## AgLaSe2 in R-3m
DFT-HSE06 results
calculated E_g: 2.64 eV